Calculated properties

crystal	space group	functional	remark	bulk modulus [GPa]
Zn₃Ca₂	#127	SevenNet-0 (machine-learned potential)	doubtful: it relaxed to a cell whose proportions differ from the given one's by over 8%	36